trigonal NaCaGdF6 (space group P3) | r2SCAN (remark: the magnetic order is undecided) | net magnetic moment μ 0.00 μ_B/atom